{"formula": "gallium arsenide GaAs", "case": "Ti atom occupying a Ga lattice site", "xc": "DD-RSH-CAM", "remark": "spin-orbit coupling matters here, and is left out; less sure for a partly filled d or f shell; this method missed its lab check", "charge-state transition level (+1/0) referenced to the VBM [eV]": 0.15, "charge-state transition level (+1/0) under the CBM [eV]": 1.42, "charge-state transition level (0/-1) referenced to the VBM [eV]": 1.19, "charge-state transition level (0/-1) under the CBM [eV]": 0.38, "measured": "GaAs (F-43m): defect level above the valence band 0.6 eV (for Ti, donor, substitutional, DLTS), defect level below the conduction band 1 eV (for Ti, donor, substitutional, DLTS and capacitance transient), defect level above the valence band 1.29 eV (for Ti, acceptor (-/0), substitutional on cation site)"}